NiSi in No. 62, interstitial F diffusion, pathway passes through substitutional F on the Si site, with the Si atom kicked out; RPBE on rescaled r²SCAN geometries (remark: not checked against measurements); migration energy Em along [010] excluding zero-point energy 0.62 eV; ZPE-corrected migration barrier in the [010] direction (ZPE from r2SCAN) 0.59 eV
Ni2Si in Pnma, H migration by the interstitial mechanism; RPBE on rescaled r²SCAN geometries (remark: not checked against measurements; reaching this path from the most stable site may cost more); migration energy Em along [010] excluding zero-point energy 0.33 eV; ZPE-corrected migration barrier in the [010] direction (ZPE from r2SCAN) 0.35 eV